Q: What does DFT-LDA give for Ba4Zr3PbO12 [Im-3m]?
A: The electron effective mass is 0.37 electron masses.

Q: What does DFT-LDA give for a neutral Mg vacancy (site 2 of 2) in Mg3Hf3Tl2 [Amm2] (32-atom cell)?
A: The mean outward shift of the defect site's first shell of neighbours is -0.068 Å and the largest shift of a host atom is 0.217 Å.

Q: What does GFN1-xTB (tight binding) give for NbSSe [R3m]?
A: The density of states within about 0.4 eV of the Fermi level is 1.041 states/eV per atom.

Q: What does DFT (PBE) give for Hf substituting for Sc in ScAlO3 perovskite [Pnma] (25% Hf) (remark: doubtful: the moment doesn't fit the electron count, so bands are partly filled on this k-mesh)?
A: The net spin moment of the cell is 0.548 μB and the largest spin moment on one atom is 0.290 μB.

Task: estimate the DFT (PBE) result for ordered InP0.5Sb0.5 [P3m1].
Answer: formation energy -0.1 eV per atom

Task: estimate the optB88-vdW result for AuP2I [Pmma].
Answer: density of states within about 0.4 eV of the Fermi level 0.596 states/eV per atom

Q: What does DFT (PBEsol) give for Ge substituting for N (next to 3 V) in Sb3V3N8 [R3] (1 in 16) (remark: doubtful: it includes the strain energy of another functional's geometry)?
A: The substitution energy is 2.2 eV.

Task: estimate the DFT-LDA result for a neutral Si vacancy in CoNi3Si8 [Pm-3m] (24-atom cell).
Answer: density of states within about 0.4 eV of the Fermi level 0.267 states/eV per atom